Simulation summary

## CrCoP in Pnma
DFT (r2SCAN) results
average DOS within approximately ±0.4 eV of the Fermi level: 0.842 states/eV per atom
spin polarization around the Fermi energy: 43.91 %
largest atomic spin magnetic moment: 2.277 Bohr magnetons

## Ga4Cu3IrSr2 in P-4m2, tetragonal, neutral strontium monovacancy, simulation box of 30 atoms
N12 results
average DOS within approximately ±0.4 eV of the Fermi level: 0.525 states/eV per atom

## Ti4Ir3 in P63/m
DFT (r2SCAN) results
average DOS within approximately ±0.4 eV of the Fermi level: 0.599 states/eV per atom

## Y2LuAu5 in Amm2
OFR2 results
average DOS within approximately ±0.4 eV of the Fermi level: 0.532 states/eV per atom

## Ni3CaO4 in Pm-3n, cubic, neutral calcium monovacancy, simulation box of 32 atoms
r²SCAN+rVV10 results
average DOS within approximately ±0.4 eV of the Fermi level: 0.265 states/eV per atom
spin polarization around the Fermi energy: -21.01 %
total spin magnetic moment of the cell: 3.021 Bohr magnetons
largest atomic spin magnetic moment: 0.298 Bohr magnetons

## infinite-layer CuSrO2
MS-B86bl results
average DOS within approximately ±0.4 eV of the Fermi level: 0.176 states/eV per atom

## MoNb2Ta5C8 in C2/m, monoclinic, tungsten substitutional on niobium, 1/4 substitution
hybrid DFT (HSE06) results
average DOS within approximately ±0.4 eV of the Fermi level: 0.271 states/eV per atom

## LiUN2 in I41/amd
optB88-vdW results
average DOS within approximately ±0.4 eV of the Fermi level: 0.911 states/eV per atom
spin polarization around the Fermi energy: 65.75 %
largest atomic spin magnetic moment: 1.023 Bohr magnetons

## AlPdZr2 in P4/mmm, tetragonal, tantalum substitutional on zirconium, 1/16 substitution
optB88-vdW results
average DOS within approximately ±0.4 eV of the Fermi level: 0.746 states/eV per atom

## PdMo2V3 in P4/mmm, tetragonal, neutral antisite molybdenum on the vanadium sublattice (next to 4 Mo, 4 Pd and 6 V), simulation box of 24 atoms
HISS results
average DOS within approximately ±0.4 eV of the Fermi level: 0.580 states/eV per atom

## Zr3N2 in R-3c, Pb substituting for Zr, 16.7% Pb
DFT (r2SCAN) results
average DOS within approximately ±0.4 eV of the Fermi level: 0.337 states/eV per atom

## Ti3HfGe2 in Fmm2, orthorhombic
hybrid DFT (HSE06) results
average DOS within approximately ±0.4 eV of the Fermi level: 0.735 states/eV per atom

## YCu3Ga2 in Cmmm, neutral Ga vacancy, 36-atom cell
DFT (r2SCAN) results
average DOS within approximately ±0.4 eV of the Fermi level: 0.387 states/eV per atom

## Zn9Au2Ca3 in C2/m, monoclinic, neutral gold self-interstitial, simulation box of 28 atoms
hybrid DFT (HSE06) results
average DOS within approximately ±0.4 eV of the Fermi level: 0.291 states/eV per atom

## NbTiSe in P4/nmm, tetragonal, tellurium substitutional on selenium, 1/8 substitution
rVV10 results
average DOS within approximately ±0.4 eV of the Fermi level: 0.700 states/eV per atom

## AlZnCoRh in F-43m, cubic, neutral aluminum monovacancy, simulation box of 32 atoms
OFR2 results
average DOS within approximately ±0.4 eV of the Fermi level: 0.599 states/eV per atom
spin polarization around the Fermi energy: -41.04 %
total spin magnetic moment of the cell: 5.73 Bohr magnetons
largest atomic spin magnetic moment: 1.240 Bohr magnetons

## GaCuPd2Sc4 in R-3m, rhombohedral, neutral antisite copper on the gallium sublattice, simulation box of 32 atoms
DFT (LDA) results
average DOS within approximately ±0.4 eV of the Fermi level: 0.751 states/eV per atom

## Co4YBaP4 in P4/mmm, tetragonal, neutral interstitial nitrogen, simulation box of 40 atoms
SOGGA11 results
remark: doubtful: the cells may be in different spin or electronic states, so their differences needn't come from the stated change
average DOS within approximately ±0.4 eV of the Fermi level: 0.729 states/eV per atom

## Cr4MoNb in F-43m, cubic, neutral antisite molybdenum on the chromium sublattice, simulation box of 24 atoms
DFT (r2SCAN) results
average DOS within approximately ±0.4 eV of the Fermi level: 1.174 states/eV per atom

## NiLaGeN in P4/nmm, tetragonal, neutral antisite nickel on the germanium sublattice, simulation box of 32 atoms
DFT (r2SCAN) results
average DOS within approximately ±0.4 eV of the Fermi level: 0.467 states/eV per atom

## In2Au4BiSb in Amm2
rMS-RPBEl results
average DOS within approximately ±0.4 eV of the Fermi level: 0.382 states/eV per atom

## GaMg2 in R32, rhombohedral, neutral magnesium monovacancy (next to 6 Ga and 6 Mg), simulation box of 24 atoms
hybrid DFT (HSE06) results
average DOS within approximately ±0.4 eV of the Fermi level: 0.350 states/eV per atom

## ZnPt4Ca2Si3 in P-4m2, tetragonal, neutral platinum monovacancy (site 2 of 3), simulation box of 40 atoms
DFT (r2SCAN) results
average DOS within approximately ±0.4 eV of the Fermi level: 0.456 states/eV per atom

## BiAuAg2Ca4 in R-3m, rhombohedral
SOGGA results
average DOS within approximately ±0.4 eV of the Fermi level: 0.518 states/eV per atom